Computed values

formula & symmetry & system & theory & result \\
\hline
cobalt monoboride (CoB) & Pnma & under biaxial strain of +3% in the (010) plane & HSE06 & lowest optical phonon at the zone centre (negative if imaginary) 158.6 cm⁻¹ \\
chalcopyrite AgInS2 & I-42d & +3% shear strain between [100] and [001] & HSE06 & lowest optical phonon at the zone centre (negative if imaginary) 39.03 cm⁻¹ \\
Ag3TaSSe3 & R3m & - & r2SCAN+D3(BJ)-ATM & lowest optical phonon at the zone centre (negative if imaginary) 33.95 cm⁻¹; mean electronic relative permittivity 5.000; long-wavelength refractive index (mean over directions) 2.236; birefringence (extraordinary less ordinary index) 0.027 \\
Ag2Cu2Sn & I4mm & - & HSE06 & lowest optical phonon at the zone centre (negative if imaginary) 66.22 cm⁻¹ \\
ordered Ag2ZnIn0.5Ga0.5 & Cmmm & - & HSE06 & lowest optical phonon at the zone centre (negative if imaginary) 35.93 cm⁻¹ \\
ordered Si0.5Sn0.5 & P6_3mc & (0001) in-plane biaxial strain of -1.5%, no out-of-plane cell relaxation & HSE06 & lowest optical phonon at the zone centre (negative if imaginary) 37.88 cm⁻¹ \\
SnGe2Se6 & C2/m & lattice fixed to that of SnPt2Se6 & rVV10 & lowest optical phonon at the zone centre (negative if imaginary) 50.95 cm⁻¹ \\
Fr2ZnF4 & I4/mmm & - & PET-MAD-S 1.6 (machine-learned potential) & lowest optical phonon at the zone centre (negative if imaginary) 52.47 cm⁻¹ \\